Simulation summary

Crystal & Space group & System & Functional & Result & experiment \\
\hline
defect chalcopyrite Al$_2$CdSe$_4$ & I$\bar{4}$ & - & r²SCAN & cell length a 5.821 Å; c-axis length 10.76 Å & a = 5.75 Å (tetragonal, chalcopyrite type) \\
MgSc3Au2 & Pmc21 & Pb substituting for Mg, 1 in 4 & LAK & N(E) within ~0.4 eV of E$_F$ 0.583 states/eV per atom & - \\